{"compound": "Ga3AgAs2Te2", "space_group": "P-4m2", "method": "PBEsol", "ΔH_f [eV atom⁻¹]": -0.24}
{"compound": "CrPdNi4", "space_group": "F-43m", "method": "AM05", "remark": "not the ground state; doubtful: it includes the strain energy of another functional's geometry", "ΔH_f [eV atom⁻¹]": 0.12}